[HSE03] ordered Al0.5Ga0.5 in P-6m2, in the MgGa lattice: calculated band gap = 0.00 eV
[HSE] Na2ZnSiS4 in I-4, in the Na2ZnSiSe4 lattice: calculated band gap = 3.74 eV
[PBEsol+U] paramontroseite vanadium dioxide, -1.2% equibiaxial strain in (010): calculated band gap = 0.00 eV; vs observed: unstrained VO2 (monoclinic, P21/c): optical gap 0.62 eV (semiconducting phase, just below the 340 K transition, optical measurements)
[HSE] ordered Zn0.5Cd0.5Ga2O4 in F-43m: calculated band gap = 3.73 eV